First-principles data

Task: estimate the DFT-LDA result for NbC (space group F-43m, No. 216).
Answer: near-Fermi-level density of states (DOS, window half-width ≈ 0.2 eV) 0.506 states/eV per atom, ⟨vF⟩ 5.299 10⁵ m/s, Voigt–Reuss–Hill shear modulus 63.92 GPa, Hill Young's modulus EH 175.5 GPa, C11 304.9 GPa and C12 192.2 GPa
Measurements on NbC (Fm-3m) find a Young's modulus of 580 GPa. Measurements on NbC (cubic, Fm-3m) find a shear modulus of 200 GPa (293 K).

Q: What does PET-MAD-S 1.6 (machine-learned potential) give for ordered Cd0.5Zn0.5O (space group R3m, No. 160) (biaxially strained by +3% in the (10-10) plane)?
A: The cell volume per atom is 14.1 Å3/atom.

Task: estimate the LDA+U result for Hf3VS8 (space group P-3m1, No. 164) (biaxially strained by +1% in the (0001) plane).
Answer: maximum local spin moment 1.799 μ_B

Q: What does DFT-LDA give for rhombohedral Sb2Se3?
A: The C44 is 47.17 GPa.

Task: estimate the rVV10 result for AsBi3 (space group Cm).
Answer: cell volume per atom 33.2 Å3/atom

Task: estimate the GGA-PBE result for paraelectric LiNbO3 (space group R-3c).
Answer: computed band gap 2.55 eV
As measured, LiNbO3 (phase not stated) has a band gap of 4.19 eV (6 K, indirect, optical absorption).

Q: What does r²SCAN give for diamond (C) (biaxially strained by -2% in the (001) plane)?
A: The computed minimum vertical band gap is 5.721 eV.
In the lab, unstrained C (diamond, Fd-3m) shows a smallest direct gap of 7.2 eV (298 K).

Q: What does PBE+U give for TiO2 (space group P42/nmc) (on the lattice of ZrO2)?
A: The direction-averaged hole mass mh (harmonic mean) is 1.186 m₀.
Experimentally, unstrained TiO2 (anatase, I41/amd) has a hole mass of 0.8 m_e (298 K).

Task: estimate the rev-vdW-DF2 result for ordered Sn0.5Ge0.5 (space group R-3m, No. 166).
Answer: cell volume per atom 30.7 Å3/atom

Task: estimate the HSE06@PBE result for AgYS2 (space group R-3m, No. 166) (cell parameters taken from NaYS2).
Answer: computed minimum vertical band gap 3.704 eV

Q: What does PBE+D3(BJ) give for Mo2SSe2Te (space group P3m1) (at 4 GPa)?
A: The cell volume per atom is 18.9 Å3/atom.

Task: estimate the r²SCAN result for ordered Sc0.6Al0.4N (space group C2/m, No. 12) (biaxially strained by -3% in the (100) plane).
Answer: effective mass of electrons 0.32 m₀